Computed values

At the DFT (PBEsol) level, NbN in P63/mmc (at the lattice parameters of HfN) (remark: doubtful) shows an average Fermi velocity of 4.963 10⁵ m/s.